DFT results

With rigid-ion Morse (force field), we obtain for TiSi3O8 [R-3m] (R-3m ordering, 50% unlike pairs) a ΔE relative to the R3m ordered structure (50% unlike pairs) of -0.013 meV atom⁻¹.
With r2SCAN, we obtain for Ge4S2SeTe [Pm] a theoretical minimum vertical band gap of 0.899 eV.
With r²SCAN+rVV10, we obtain for Sr2HfO4 [I4/mmm] (under an applied pressure of 6 GPa) a volume of 14.5 A^3/atom.
With GLLB-SC, we obtain for Na3AlP2 [C2/c] a theoretical minimum vertical band gap of 3.628 eV.
With PET-MAD-S 1.6 (machine-learned potential), we obtain for Ge2BiSb3Se8 [C222] (remark: without LO-TO splitting) a highest optical phonon frequency at Γ of 177 cm^-1.
With PBEsol, we obtain for Zn3SSe2 [I-4m2] (-1% [001] uniaxial strain) a total energy per atom referenced to zero strain of 0.377 meV atom⁻¹ and a σ (uniaxial, tension positive) of -0.503 GPa.
Calculations on In2PI [P-6m2] (under an applied pressure of 2 GPa) with rev-vdW-DF2 yield a volume of 34.0 A^3/atom.
With PBE, we obtain for Fe3Co [Pm-3m] a net magnetic moment μ of 2.32 μB per atom. In experiments on Fe3Co (phase not stated), the saturation moment per atom is 2.5 μB (approximate peak value of Fe-Co alloys near this composition).